Calculations on a random substitutional alloy of Fe1−xCrx (x = 0.25) (No. 229) with r²SCAN (remark: One of its two starts of the spins gave no result, and may have been far lower, so its energies are only upper limits) yield a formation energy of 0.11 eV/atom. Calculations on C_Si–v_Si in c-elemental silicon with HSE (remark: shallow levels aren't counted) yield a highest stable charge state q_max of 1 e and a lowest charge at which the defect is stable of -2 e. Calculations on one cadmium and one zinc atom with their lattice sites swapped in tetragonal CdZnSe2 (No. 115) (charge: 0) with r2SCAN+rVV10 yield a formation energy of a pair of neighbouring anti-site defects of -0.05 eV. With r²SCAN, we obtain for the (11-1) surface of Ti5S8 (C2/m) (ending in 2 S over 2 Ti) an azimuthally averaged tensile surface stress of 0.5 N/m. Calculations on P_Te–P_Te in sphalerite-type cadmium(II) telluride with HSE (remark: a lower state of P_Te–P_Te(+1) may be missing) yield a net spin moment at charge +1 of 1 μB. With r²SCAN, we obtain for a neutral Sb vacancy in Hf5GaSb3 (P63/mcm) (Sb-rich) an unrelaxed defect formation energy of 3.48 eV. With HSE, we obtain for the (010) surface plane of triclinic La6CrGe2S14 (No. 1) (top layer S, then S and La, from the bulk band edges) an electron affinity (EA) of 3.53 eV. With r2SCAN with HSE06 band edges, we obtain for Se_S in monoclinic Cu2B2SeS3 (No. 5) (site 4c at 0.25 0.77 0.31, in the growth that favours it most) an E_f(q = 0, EF = E_VBM) of 0.16 eV, an E_f(q = -1, EF = E_VBM) of 3.25 eV and an E_f(q = -2, EF = E_VBM) of 5.71 eV.